DFT results

Formula & Symmetry & Case & Functional & Lattice strain perpendicular to the (0001) planes [%] \\
\hline
rhombohedral S & - & biaxial ε$_∥$ = +2.25%, (0001) plane & HSE06+D3 & -1.312 \\
In$_4$NPSb$_2$ & R3m, rhombohedral & biaxial ε$_∥$ = +1.5%, (0001) plane & DFT (r2SCAN) & -0.940 \\